{"compound": "KHg3F7", "space_group": "C2/m", "method": "HSE06", "computed least direct gap [eV]": 3.15, "computed band gap with spin-orbit coupling [eV]": 2.80, "computed least direct gap with spin-orbit coupling [eV]": 3.04}
{"compound": "AsCrO5", "space_group": "P21/c", "method": "r2SCAN+U+rVV10", "electron mass (at 18° from c) [m_e]": 3.9, "electron mass (at 18° from the normal to the bc plane) [m_e]": 7.3, "electron mass (along b) [m_e]": 20}
{"compound": "silver titanium telluride (AgTiTe3)", "space_group": "P21/m", "method": "r2SCAN+rVV10", "reflectance (450 nm) [%]": 33, "reflectance (550 nm) [%]": 38, "reflectance (633 nm) [%]": 48, "reflectance (650 nm) [%]": 49}
{"compound": "rubidium protactinium niobium oxide (RbPaNb2O8)", "space_group": "P-3m1", "method": "r2SCAN shifted to the HSE06 gap", "refractive index at 589 nm (across c)": 1.78, "refractive index at 589 nm (along c)": 1.86}